First-principles data

Q: What does r2SCAN+rVV10 give for a surface F atom (bonded to Hf; 0.5 Å below the adsorbate-free surface's top heavy atom) beside intact adsorbed XeF2 on fluorinated monoclinic HfO$_{2}$($\bar{1}$11) surface (18.3 F/nm²) (surface coverage 0.76 nm⁻²) (remark: the surface is metastable, as it has a lower form; a bond of the surface opens)?
A: The F–Hf bond length is 1.91 Å.